First-principles data

As vacancy near where Al$_{2}$O$_{3}$ meets the cation-terminated (001) face of In$_{0.5}$Ga$_{0.5}$As, (2 Ga, 2 In)-coordinated site in In$_{0.5}$Ga$_{0.5}$As, d = 7.9 Å from interface 2, lower cation-terminated (001) face in contact with Al$_{2}$O$_{3}$ | hybrid DFT (HSE06) (remark: one site in one model; one charge is only metastable; this method missed its lab check) | trap energy E$_{T}$ − E$_{v}$ in In$_{0.5}$Ga$_{0.5}$As band-edge reference, vertical transition +3 → +2 0.49 eV | ionic relaxation energy in charge state +2 after a vertical transition from charge state +3 0.51 eV | trap energy E$_{T}$ − E$_{v}$ in In$_{0.5}$Ga$_{0.5}$As band-edge reference, vertical transition +2 → +3 -0.71 eV | ionic relaxation energy in charge state +3 after a vertical transition from charge state +2 0.68 eV | total mass-weighted displacement, +3/+2 9.7 amu^½ Å